First-principles data

We ran r2SCAN + a Boltzmann size-effect model on Ca2MgPt2 [Immm] (monocrystalline with (111) top facet, current flow along [1-10], zero surface specularity) (remark: not checked against measurements; its bulk resistivity comes from a calculation that missed its lab check) and found that its resistivity at 295 K for a film thickness of 5 nm is 24.0 uOhm cm, its resistivity at 295 K for a film thickness of 10 nm is 16.5 uOhm cm and its resistivity at 295 K for a film thickness of 20 nm is 12.4 uOhm cm.